First-principles data

When a neutral Se vacancy (V<sub>Se</sub>) in Pd<sub>3</sub>Rb<sub>2</sub>Se<sub>4</sub> (Fmmm) is calculated with r2SCAN with the RPA's correction, the energy of a vacancy of Se with the RPA's correction is 2.36 eV. We ran r2SCAN+rVV10 with the RPA's correction on a neutral Se vacancy (V<sub>Se</sub>) in 1T-SnSe<sub>2</sub> (P-3m1) and found that its energy of a vacancy of Se with the RPA's correction is 1.97 eV.